DFT results

compound & case & functional & remark & result \\
\hline
N diffusion into the Si-terminated (112) surface of tetragonal WSi$_2$ & 4.8 N/nm² adlayer (4/cell), weakest-bound atom, subsurface ≤ 2.15 Å deep → 2.15–4.3 Å deep, most stable site of each range, rest on the surface & rev-vdW-DF2 & not checked against measurements; not the effective barrier, as the route passes a lower minimum that would trap the atom & transition-state energy relative to the initial state, excluding zero-point energy 1.87 eV \\
amorphous In-Ga-Zn oxide (In:Ga:Zn = 1:1:2) & O atom (bonded to 1 Ga and 2 Zn; to 1 Ga and 3 Zn without the defect; 1.65 Å from the defect) at interstitial H (charge +1; as a hydroxyl; nearest metals Zn at 2.4 Å, Zn at 2.6 Å, Zn at 2.8 Å, Ga at 2.9 Å and In at 3.0 Å) & r2SCAN meta-GGA & not checked against measurements; a learned potential made the glass; includes a lasting rearrangement of the glass; without the cell's charged background, about 0.2 eV higher per unit of positive charge; with the core hole its sign may differ & O 1s XPS binding energy shift (initial-state approximation) referenced to the mean of all O sites in the defect-free film 0.04 eV; initial-state oxygen 1s core-electron binding energy minus that of the same atom without the defect -0.41 eV \\
single In adatom on clean Ge(100)-p(2×2) with buckled dimers & unreacted with the surface & rev-vdW-DF2 & the same calculation in r2SCAN+rVV10 missed its lab check & −E$_{ads}$, relative to the free atom (positive for stable adsorption) 2.44 eV \\
the reaction Ni(iPr-dad)2* → Ni(CH3CH(CH3)NCHCHNC(CH3)CH3)(iPr-dad)* + H* on Ni/Si-terminated NiSi(111) precovered with 0.6 iPr-dad per nm² & 1.54 nm² cell, iPr-dad: 1,4-diisopropyl-1,4-diazabutadiene & RPBE//rev-vdW-DF2 & - & transition-state destabilization relative to the clean surface, both energies referenced to the gas (positive = less stable) 1.34 eV \\
(2×1)-reconstructed silicon (100) surface with one fluorine atom bonded to each dimer atom & one impact of a neutral 25 eV Cl atom, normal incidence, impact parameter 1.31 Å to Si (2.5 Å below the top) and 0.63 Å to another Si (3.9 Å below the top), slab at 0 K, depths below the host's highest atom, negative above it & r²SCAN molecular dynamics & one trajectory, not a mean & distance between the projectile and the closest atom at time 0.8 fs 3.23 angstrom; distance between the projectile and the closest atom at time 6.2 fs 2.78 angstrom; distance between the projectile and the closest atom at time 11.6 fs 2.41 angstrom; distance between the projectile and the closest atom at time 17 fs 2.18 angstrom; distance between the projectile and the closest atom at time 22.4 fs 2.15 angstrom; distance between the projectile and the closest atom at time 27.9 fs 2.34 angstrom \\
reaction Rh(C2H4)2(Cp)* → Rh(C2H4)(Cp)* + C2H4* on Rh(111) & - & harmonic transition-state theory on rev-vdW-DF2 & this method missed its lab check on barriers; an adsorbate's ring lies on the surface, and has nearly left its metal; a lower path, on which other bonds change too, may exist & log₁₀(k_−1/s⁻¹), reverse step, per site with θ = 1 for each reacting adsorbate, T = 300 °C -14.6 \\
Nb_6 cluster on the clean m-HfO$_2$(-111) surface & best structure from the search, no reaction with the substrate & rev-vdW-DF2 & the same calculation in r2SCAN+rVV10 missed its lab check; rests on an intact structure that is metastable against reacting with the surface & average adatom–adatom binding energy per atom of the cluster, isolated-adatom reference (positive = attractive) 2.60 eV; energy cost of splitting off one atom as an isolated adatom 3.13 eV \\
ferroelectric orthorhombic ZrO$_2$ (space group Pca21) with 3.12% of the anion sites occupied by N and 3.12% by Cl & no applied stress or strain, modeled with a Zr$_{32}$O$_{60}$N$_2$Cl$_2$ cell & r²SCAN+rVV10 & - & effective CN of Cl 3.1; average length of bonds to Cl 2.506 angstrom \\